SiO2/4H-SiC(1-100), O atom (bonded to 1 C at 1.47 Å and 1 Si at 1.65 Å with an angle of 128°; 5.0 Å from the defect's centre; 1.2 Å into the amorphous SiO2 from the interface) at an O vacancy (charge 0; 0.3 Å into the amorphous SiO2 from the interface) in a stack by HSE06 hybrid DFT (remark: one small model of the interface) => intrinsic-atomic-orbital (IAO) charge of O (ground state) -0.66 e